Calculated properties

β-Si3N4, Sb_Si defect, charge 0, spin 1/2, about Cs symmetry, nucleus: N with 3 Si at 1.75 Å, 2.92 Å from the atom with the most spin by r2SCAN on HSE06 geometries (remark: this charge is never the stable one) -> quadrupole coupling eQVzz/h of ¹⁴N -2.05 MHz, net spin on the atom (in its Voronoi cell) 0.045 electrons